We ran PBEsol on Y2Lu2As2SbBi (P2/m) and found that its theoretical band gap is 0.00 eV. When the (110) surface plane of Hf5Rh4Zn intermetallic (P4/mmm) (9.3-Å-thick slab) is calculated with PBEsol, the work function is 4.11 eV.